First-principles data

crystal & space group & case & functional & remark & result \\
\hline
3C-SiC & F-43m & Si on C's site, in the growth that favours it most & r2SCAN with HSE06 band edges & - & formation energy with Fermi level in mid gap 3.71 eV \\
(Y$_{0.979}$Sb$_{0.021}$)$_{2}$O$_{3}$ & Ia$\bar{3}$ & random substitutional alloy & r2SCAN & The cell didn't keep the structure that is given, since the atoms of one kind of site moved 0.13 Å together, so its values are those of a distorted form & energy of formation -3.81 eV per atom \\
(001) La$_{4}$Pd$_{10}$In$_{21}$ surface & C2/m & top layer a half-occupied layer of In, then In & r2SCAN & - & surface energy 1.01 J/m² \\
bixbyite In2O3 & Ia-3 & Fe on In's site, site 8a at 0 0 0 & HSE06 & further charges may be stable & transition level above valence band (+2/+1) 0.30 eV; transition level below conduction band (+2/+1) 2.30 eV; transition level above valence band (+1/0) 0.57 eV; transition level below conduction band (+1/0) 2.02 eV \\
SrCa2P2 & P-3m1 & Ca vacancy, in the growth that favours it most & r2SCAN+rVV10 with HSE06 band edges & - & formation energy with Fermi level at valence band top (charge +4) 1.40 eV; formation energy with Fermi level at valence band top (charge +3) 1.56 eV; formation energy with Fermi level at valence band top (charge +2) 1.80 eV; formation energy with Fermi level at valence band top (charge +1) 2.58 eV; formation energy with Fermi level at valence band top (charge 0) 3.35 eV; formation energy with Fermi level at valence band top (charge -1) 3.53 eV \\
ZnRhF5 & C2/c & Al on Zn's site & r2SCAN with HSE06 band edges & further charges may be stable & zero phonon line (hole capture at charge 0) 1.98 eV; relaxation energy (hole capture at charge 0) 0.86 eV; mean phonon energy (hole capture at charge 0) 42 meV; lower bound on the Huang Rhys factor (hole capture at charge 0) 20.3; classical barrier to nonradiative capture (hole capture at charge 0) 0.37 eV; emission peak if radiative (hole capture at charge 0) 1.12 eV \\
monoclinic Y$_{2}$O$_{3}$ & - & Mg on the Y site ($\mathrm{Mg_{Y}}$), Wyck. 4i, x/a = 0.47, y/b = 0, z/c = 0.19 & r2SCAN with HSE06 band edges & - & unpaired electrons (charge +1) 0.00; unpaired electrons (charge 0) 1; unpaired electrons (charge -1) 0.00 \\
(10$\bar{1}$0) AlRhO$_{3}$ surface & P6$_{3}$/mmc & top layer AlO$_{2}$, then Rh$_{2}$O$_{2}$, from the bulk band edges & HSE06 & - & ionization potential 6.41 eV \\
(112) EuCuIn$_{4}$ surface & Cmcm & top layer In, then Cu & r2SCAN & - & work function 3.93 eV \\
2H-WS$_{2}$ & - & Ta on the W site ($\mathrm{Ta_{W}}$), under the most favorable growth conditions for the defect & r2SCAN+rVV10 with HSE06 band edges & - & formation energy with Fermi level in mid gap -0.53 eV \\
(10$\bar{1}$2) BaSrAg$_{2}$P$_{2}$ surface & P$\bar{3}$m1 & top layer P, then Ag & r2SCAN+rVV10 & - & surface energy 0.88 J/m² \\
(001) La$_{3}$WO$_{7}$ surface & P2$_{1}$/m & top layer a half-occupied layer of O, then O and O, from the bulk band edges & r2SCAN+U & - & electron affinity 2.27 eV \\
(001) Sn$_{2}$Te$_{5}$ surface & C2/m & top layer a half-occupied layer of Te, then Te and Sn, from the bulk band edges & HSE06 & - & electron affinity 4.41 eV \\
GaAl4Sb5 & Imm2 & Sb on Al's site, site 4d at 0 0.4 0.0 & r2SCAN+rVV10 with HSE06 band edges & - & unpaired electrons (charge +2) 0.00; unpaired electrons (charge +1) 1; unpaired electrons (charge 0) 0.00; unpaired electrons (charge -1) 1; unpaired electrons (charge -2) 0.00 \\
(0001) K$_{2}$SrNb$_{6}$Cl$_{18}$ surface & R$\bar{3}$ & top layer a half-occupied layer of Sr, then KCl$_{3}$ & r2SCAN & - & surface energy 0.22 J/m² \\
C & Fd$\bar{3}$m & interstitial W atom ($\mathrm{W_{i}}$) & r2SCAN with HSE06 band edges & - & emission width at 300 K (hole capture at charge -1) 0.30 eV \\
HfZrO$_{4}$ & Pc & Si on the Hf site ($\mathrm{Si_{Hf}}$), ordered mixed crystal & HSE06 & some electrons of Si_Hf(-2) may be the host's own & transition level above valence band (-1/-2) 4.96 eV; transition level below conduction band (-1/-2) 0.62 eV \\
BaGeO$_{3}$ & P2$_{1}$2$_{1}$2$_{1}$ & Sb on the Ge site ($\mathrm{Sb_{Ge}}$) & DD-RSH-CAM & - & transition level above valence band (+1/0) 5.36 eV; transition level below conduction band (+1/0) 2.27 eV; transition level above valence band (0/-1) 5.52 eV; transition level below conduction band (0/-1) 2.10 eV \\
karrooite (MgTi2O5) & Cmcm & Mg vacancy & HSE06 & - & transition level above valence band (+3/+2) 1.05 eV; transition level below conduction band (+3/+2) 3.43 eV \\
(102) ScMgPt$_{2}$Ga$_{4}$ surface & Amm2 & top layer Mg, then Ga & r2SCAN & - & work function 4.08 eV \\
(110) chalcopyrite CuAlTe$_{2}$ surface & - & top layer CuAlTe$_{2}$, then CuAlTe$_{2}$ & r2SCAN+rVV10 & - & empty surface states below conduction bottom 0.63 eV; tensile surface stress averaged over directions 0.5 N/m \\
Y3Mg5 & Cmmm & (110) surface, ending in YMg over YMg and YMg & r2SCAN & - & work function 3.08 eV \\
theta-Al$_{2}$O$_{3}$ & - & interstitial H atom ($\mathrm{H_{i}}$) & HSE06 & - & net spin moment (charge +1) 0 μB; net spin moment (charge -1) 0 μB \\
InAlSb$_{2}$ & I$\bar{4}$2d & Si on the Al site ($\mathrm{Si_{Al}}$), under the most favorable growth conditions for the defect & r2SCAN+rVV10 with HSE06 band edges & further charges may be stable & formation energy with Fermi level in mid gap 0.81 eV \\